First-principles data

Crystal & Space group & System & Functional & Remark & Result \\
\hline
FeSi-type OsSi & P213 & +2% biaxial strain in the (111) plane, other dimensions held & DFT-PBE & - & energy relative to the unstrained cell 16.85 meV/atom; mean in-plane stress, positive in tension 9.421 GPa \\
CaIn₂ & P6₃/mmc & +1.5% equibiaxial strain in (10-10), other strain components zero & PET-OMat-S (machine-learned potential) & - & energy relative to the unstrained cell 3.212 meV/atom; mean in-plane stress, positive in tension 1.187 GPa \\
HfTiNb2N4 & P2/m & -1% uniaxial strain along [001] & PET-OMat-S (machine-learned potential) & - & energy relative to the unstrained cell 0.798 meV/atom; uniaxial stress, positive in tension -2.325 GPa \\
Al2PAs & R3m & -3% uniaxial strain along [0001] & PET-OMAD-S (machine-learned potential) & - & energy relative to the unstrained cell 7.451 meV/atom; uniaxial stress, positive in tension -3.667 GPa \\
Cu2ZnSnS4 & I-42m & -3% uniaxial strain along [001], other dimensions held & DFT-PBE & - & energy relative to the unstrained cell 5.867 meV/atom; uniaxial stress, positive in tension -2.892 GPa \\
WC-type chromium monocarbide & - & biaxially strained by -2% in the (0001) plane & MACE-MPA-0 (machine-learned potential) & - & energy relative to the unstrained cell 14.63 meV/atom; mean in-plane stress, positive in tension -15.77 GPa \\
SnGeSi₄ & Imm2 & -2.25% equibiaxial strain in (001), other strain components zero & DFT-PBEsol & - & energy relative to the unstrained cell 13.75 meV/atom; mean in-plane stress, positive in tension -4.485 GPa \\
WMoS2Se2 & P3m1 & -3.6% biaxial strain in the (0001) plane & PET-OMat-S+D3(BJ) (machine-learned potential) & - & energy relative to the unstrained cell 39.28 meV/atom; mean in-plane stress, positive in tension -9.996 GPa \\
CuMg & Pm-3m & +0.75% shear deformation between [001] and [110] & PET-OMat-S (machine-learned potential) & - & energy relative to the unstrained cell 0.162 meV/atom; shear stress 0.445 GPa \\
YSc₂InN₄ & I-4m2 & -1% uniaxial strain parallel to [001] & DFT (LDA) & - & energy relative to the unstrained cell 1.201 meV/atom; uniaxial stress, positive in tension -3.247 GPa \\
In₂Al₃As₅ & I-4m2 & +1.5% shear deformation between [100] and [001] & DFT-PBEsol & - & energy relative to the unstrained cell 0.760 meV/atom; shear stress 0.653 GPa \\
Sn₄Se₃STe₄ & - & ultrathin sheet, in-plane εxx = εyy = -1% & DFT-PBE & doubtful & energy relative to the unstrained cell 2.262 meV/atom \\
Pb2AlNbO6 & Pmm2 & +1.5% biaxial strain in the (001) plane & PET-MAD-S 1.6 (machine-learned potential) & - & energy relative to the unstrained cell 4.830 meV/atom; mean in-plane stress, positive in tension 4.191 GPa \\
AuCo₂BiO₄ & C2/m & biaxially strained by -2% in the (001) plane & PET-OMat-S (machine-learned potential) & - & energy relative to the unstrained cell 10.15 meV/atom; mean in-plane stress, positive in tension -6.693 GPa \\
pseudobrookite magnesium dititanate & - & biaxially strained by +1.5% in the (001) plane & rigid-ion Morse (force field) & - & energy relative to the unstrained cell 5.435 meV/atom; mean in-plane stress, positive in tension 4.861 GPa \\
Ca₃Pb & Pm-3m & +2% equibiaxial strain in (110), other strain components zero & DFT-r2SCAN & - & energy relative to the unstrained cell 5.710 meV/atom; mean in-plane stress, positive in tension 1.430 GPa \\
B3 aluminum antimonide & - & biaxially strained by +1.5% in the (001) plane & DFT (LDA) & - & energy relative to the unstrained cell 3.077 meV/atom; mean in-plane stress, positive in tension 1.171 GPa \\
RuCo & C2/m & +2.25% uniaxial strain along [010], other dimensions held & MACE-MPA-0 (machine-learned potential) & - & energy relative to the unstrained cell 7.756 meV/atom; uniaxial stress, positive in tension 8.684 GPa \\
3C-silicon carbide & F-43m & biaxially strained by +3% in the (111) plane & PET-OMAD-S (machine-learned potential) & - & energy relative to the unstrained cell 30.42 meV/atom; mean in-plane stress, positive in tension 14.84 GPa \\
Pb₆Sn₂Se₃Te₅ & Amm2 & +1% equibiaxial strain in (001), other strain components zero & DFT-PBEsol & - & energy relative to the unstrained cell 2.503 meV/atom; mean in-plane stress, positive in tension 1.285 GPa \\
Ga₅Al₃N₈ & Cm & biaxially strained by -1.2% in the (001) plane & MACE-MPA-0 (machine-learned potential) & - & energy relative to the unstrained cell 4.226 meV/atom; mean in-plane stress, positive in tension -5.106 GPa \\
CrMoN₂ & P3m1 & -3% uniaxial strain parallel to [1-100] & PET-OMat-S (machine-learned potential) & - & energy relative to the unstrained cell 9.575 meV/atom; uniaxial stress, positive in tension -12.47 GPa \\
In3Sb2As & P3m1 & +0.75% shear strain between [0001] and [11-20] & DFT-PBE & - & energy relative to the unstrained cell 0.111 meV/atom; shear stress 0.135 GPa \\
wurtzite InAs & P63mc & +1% biaxial strain in the (11-20) plane & DFT-PBEsol & - & energy relative to the unstrained cell 1.711 meV/atom; mean in-plane stress, positive in tension 1.008 GPa \\